Calculated properties

Compound	Case	Method	Remark	Lower end of the Ru–Ru bond-length range [angstrom]	Longest Ru–Ru bond length [angstrom]	d(Ru–O_ads) [angstrom]	d(Ru–C_ads) [angstrom]
pristine Ru(0001)	surface Ru atom (bonded to 9 Ru, and to O and C of the adsorbate; level with the adsorbate-free surface's top heavy atom; one of 2 alike) beside intact adsorbed RuCpEt(CO)2, at a coverage of 0.99/nm²	r2SCAN+rVV10	at best metastable, as a reacted form is lower	2.57	2.76	2.17	2.25